Calculated properties

r2SCAN+U run on Pb2Mo2O(P2O7)2 [P-1] finished: bulk modulus B = 35 GPa
r2SCAN run on Tc3Rh [P63/mmc] finished: bulk modulus B = 303 GPa
r2SCAN+U run on BeMo2O4 [Ima2] finished: bulk modulus B = 183 GPa
r2SCAN+U run on Na4Fe2Mo3O14 [R3m] finished: bulk modulus B = 67 GPa
r2SCAN run on RbKBa5MgFe4W2O19 [P63mc] finished: bulk modulus B = 108 GPa
r2SCAN+U run on Fe3O4 [P4_1] finished: bulk modulus B = 188 GPa [experiment: Fe3O4 (magnetite, Fd-3m): bulk modulus 181.85 GPa (ultrasonic)]
r2SCAN run on NaPbNdIrO6 [P2_1] finished: bulk modulus B = 100 GPa
r2SCAN+rVV10 run on MgZnGe2As3P [P1] finished: bulk modulus B = 69 GPa